First-principles data

gamma′-TiNi3 was studied in DFT-PBEsol, where its mean Fermi velocity equals 2.487 10⁵ m/s, its shear modulus (Hill average) equals 106.8 GPa, its Young's modulus (Hill average) equals 274.7 GPa, its elastic constant C11 equals 318.2 GPa, its elastic constant C12 equals 161.2 GPa and its elastic constant C44 equals 131.3 GPa.
V2Nb3CN4 (space group No. 71) was studied in PET-OMAD-S (machine-learned potential), where its shear modulus (Hill average) equals 135.4 GPa, its Young's modulus (Hill average) equals 350.9 GPa, its Poisson's ratio (Hill average) equals 0.296, its longitudinal speed of sound in a polycrystal equals 7.856 km/s, its transverse speed of sound in a polycrystal equals 4.229 km/s and its elastic Debye temperature equals 655.9 K.